DFT results

O1-NiO2 (P-3m1), -0.5% biaxial strain in the (0001) plane / r2SCAN / calculated band gap: 1.27 eV
AlB<sub>2</sub>P<sub>3</sub> (P3m1), ε_[0001] = -0.5%, uniaxial / PBEsol (remark: doubtful: the gap is so narrow that the bands may be crossed or inverted) / calculated band gap: 0.13 eV
Mn<sub>2</sub>NiCu (R3m) / WC / calculated band gap: 0.00 eV
Tl3Cl2I (P-6m2) / HSE06@PBE / calculated band gap: 2.66 eV
HgMn<sub>3</sub>Te<sub>4</sub> (P-3m1), nonmagnetic calculation / LDA / calculated band gap: 0.00 eV
rhombohedral AlF<sub>3</sub> / rSCAN / calculated band gap: 8.74 eV [lab value: band gap = 11.0 eV (approximate value)]
tetragonal Ruddlesden-Popper Sr3Hf2O7 (I4/mmm), +1.6% biaxial strain in the (001) plane, other dimensions held / r2SCAN / calculated band gap: 4.14 eV
H<sub>2</sub>O (Cmc2<sub>1</sub>) / PBE+D4 / calculated band gap: 5.55 eV [lab value: H2O (ice, P63/mmc): optical gap = 7.4 eV (ultraviolet absorption edge)]
NaLiTa<sub>2</sub>S<sub>6</sub> (Cmmm) / HSE03 / calculated band gap: 0.00 eV
willemite-II Si3N4 (I-43d), +3.38% shear strain between [001] and [110] / PBE / calculated band gap: 3.83 eV [lab value: unstrained Si3N4 (amorphous): band gap = 5.0 eV (stoichiometric)]
Ag<sub>4</sub>In<sub>2</sub>SnSb (Pmm2), at p = 4.5 GPa / PBE+D3 / calculated band gap: 0.00 eV
ZrCrN<sub>2</sub> (P4/mmm) / revTPSS / calculated band gap: 0.00 eV